Calculated properties

Within rev-vdW-DF2, the TS for inward diffusion of N into FM Ni(111) (most weakly bound N adatom at a coverage of 4.2 atoms/nm² (2 per cell), the rest remaining adsorbed, between its most stable surface site and its most stable subsurface site within 2.15 Å of the surface) (remark: the saddle leads to a state with another adatom moved) is found to have a height of N above the clean surface's top atoms of -0.33 Å, a distance from N to the nearest Ni of 1.77 Å, a distance from N to the nearest other N of the layer of 3.39 Å, a Bader charge of N of -0.94 e and a change in the slab's magnetic moment of -3.6 μB.

Within rev-vdW-DF2, the band of the scissor of NH2 bonded to Hf and Si (mixed with the scissor of NH2 bonded to Hf; scissor of NH2 bonded to Si; 2 modes per cell) at the reacting site before the step N-H* + N-Hf(NH2)3* → (N)2Hf(NH2)2* + NH3 (earlier: HfCl4 binds at N-H and loses Cl as HCl, then NH3 replaces the grafted group's Cl with NH2, releasing HCl (three times)) on β-Si$_{3}$N$_{4}$(0001) surface terminated with 6.0 NH$_{2}$ and 6.0 NH per nm² (lateral cell size 1.5 nm²) (remark: not checked against measurements) is found to have an infrared intensity (per cell, field normal to the surface) of 2.9 km/mol.

Within LAK on r2SCAN geometries, an O atom (bonded to 3 In; 3.65 Å from the defect) at an O vacancy (charge +2; the missing O was bonded to 4 In; nearest metals In at 2.0 Å, In at 2.6 Å, In at 2.6 Å, In at 2.7 Å and In at 3.6 Å) in amorphous In-Ga-Zn oxide (In:Ga:Zn = 4:1:1) (remark: such values missed their lab check; a learned potential made the glass; includes a lasting rearrangement of the glass) is found to have a quadrupole coupling C_Q of ¹⁷O of 3.92 MHz.

Within PBE0-D3(BJ)/SMD//B3LYP-D4, Si-H scission by HF (aq., Si(SiH$_{3}$)$_{3}$-H cluster for Si) (6 extra explicit H2O, [etchant] = 1 M, associative pathway) (remark: this method missed its lab check; in ωB97M-V/SMD it lies below a neighboring minimum, so is no barrier from that side) is found to have a Gibbs energy of the first transition state relative to the separated reactants (Si-F forms and 2 H transfers, 25 °C) of 74.1 kJ/mol.